Compound	Space group	Case	Functional	Remark	Result
TaRuGe	P-6m2	(11-20) surface, 6.4 Å film	GAM	-	surface formation energy 2.6 J/m^2
ZrAuAl2	Cmcm	(100) surface, 10.2 Å film	DFT (PBEsol)	-	D(E) averaged from about 0.2 eV below to about 0.2 eV above EF 0.643 states/eV per atom
Ga2Se2Te	I41md	Zn substituting for Ga, 1 in 16	DFT-LDA	doubtful	total spin moment per cell 0.491 μB; maximum site-projected spin moment 0.201 μB
Hf₃Cu₄SiGe	P-6	-	DFT (PBEsol)	-	volume per atom 15 Å3/atom
In4Ga4P7As	P1	neutral P vacancy (site 3 of 7), 32-atom cell, from the pure elements	r2SCAN meta-GGA	doubtful: it includes the strain energy of another functional's geometry	formation energy E_f 2.4 eV
KCu2NbSe4	Pm	Sb substituting for Se (next to 1 Cu and 1 Nb), 1 in 16	HSE06 hybrid DFT	-	theoretical largest spacing between adjacent energy levels near the Fermi level 0.986 eV; theoretical E_gap (HOMO-LUMO) 0.986 eV; total spin moment per cell 1 μB; maximum site-projected spin moment 0.286 μB
MoSi2-type Ti₂Pd	-	Na substitutional on Ti, 1 in 18	HSE06 hybrid DFT	-	D(E) averaged from about 0.4 eV below to about 0.4 eV above EF 0.563 states/eV per atom
Hf2Pt2S3Se5	-	sheet	r2SCAN meta-GGA	doubtful	E_vac − E_CBM 5.0 eV
ordered Ga₀.₅Al₀.₅As	P3m1	neutral missing Al atom (site 2 of 3), 36-atom cell	r2SCAN meta-GGA	-	mean radial displacement of the defect's first coordination shell (positive outward) -0.175 angstrom; maximum change in position of a host atom 0.191 angstrom
Ta2GaC MAX phase	P63/mmc	Sb substituting for Ga, 1 in 8	r2SCAN meta-GGA	-	lattice parameter along the a axis 3.129 angstrom; lattice parameter c 13.55 angstrom; doped-site bond distance d_avg, averaged over the 12 nearest neighbours 2.992 angstrom; volumetric strain based on volume per atom 1.387 %
CaSn₂Sb	P4/mmm	neutral Sb-on-Sn antisite defect, 32-atom cell, from the pure elements	MACE-MPA-0 (machine-learned potential)	-	formation energy E_f 0.0 eV
Ga₅NAs₄	Imm2	(100) slab, 3.8 Å film	DFT (PBEsol)	-	E_vac − E_CBM 3.7 eV